According to DFT (PBEsol), rhombohedral PbMnC2O6 in R-3m has a largest on-site spin moment of 4.079 Bohr magnetons.
According to DFT (PBEsol), trigonal RbCrSe2O8 in P-3 (spin spiral with a rotation angle of 120°) has a largest on-site spin moment of 2.692 Bohr magnetons and a ΔE relative to the FM-initialised state of -5.549 meV per Cr atom.
According to hybrid DFT (HSE06), rhombohedral CsCrTe2 in R3m (at 1.5 gigapascals) has a largest on-site spin moment of 3.321 Bohr magnetons.
At the BEEF-vdW level, CoSnO3 in R-3 shows a largest on-site spin moment of 2.617 Bohr magnetons.
At the DFT (PBEsol) level, trigonal Mn4TaNbO9 in P3c1 shows a largest on-site spin moment of 4.413 Bohr magnetons.
According to DFT (r2SCAN), trigonal MnZnS2 in P3m1 (AFM, alternating (10-11) planes) has a largest on-site spin moment of 4.300 Bohr magnetons and an E − EFM (FM-initialized reference) of -125.8 meV per Mn atom.
At the hybrid DFT (HSE06) level, Ba2SrRuS6 in I4/m (at 1.5 GPa) shows a largest on-site spin moment of 0.001 Bohr magnetons.
At the optPBE-vdW level, tetragonal Co3Al2 in P4/mmm shows a largest on-site spin moment of 1.795 Bohr magnetons.